DFT results

At the r²SCAN level, Lu3Ga5O12 (lutetium gallium garnet) in #230 shows a root-mean-square displacement of Lu along one axis at 298 K of 0.063 Å, a root-mean-square displacement of Ga along one axis at 298 K of 0.061 Å and a root-mean-square displacement of O along one axis at 298 K of 0.071 Å.